Calculated properties

## infinite-layer CuSrO2 (space group P4/mmm), under 8 GPa
HSE12s+SOC results
average volume per atom: 12.3 Å³ per atom

## TiNiGe (space group P-6m2)
DFT-HSE06 results
min. optical phonon freq. at Γ (imag. as negative): 119.8 cm-1

## HfS2O6 (space group P-3m1)
SevenNet-l3i5+D3(BJ) (machine-learned potential) results
enthalpy of formation: -1.99 eV per atom

## Co2VTa (space group P2_1/m)
DFT-r2SCAN results
distance from tantalum to the closest atom in its first coordination shell: 2.492 angstrom
distance from tantalum to the furthest atom in its first coordination sphere: 3.246 angstrom

## Cu6Si2O7 (space group P2/c)
evGW0@r2SCAN results
theoretical E_g^dir: 1.569 eV

## Al4Pd5La (space group P4/mmm)
PET-OMat-S (machine-learned potential) results
min. optical phonon freq. at Γ (imag. as negative): 47.91 cm-1

## PbLa2CaO6 (space group R-3)
N12 results
reciprocal of the direction-averaged inverse hole effective mass: 1.371 mₑ

## NiAg2Cu4 (space group R3m), at 5 GPa
PBEsol+DMFT results
theoretical band-gap energy: 0.00 eV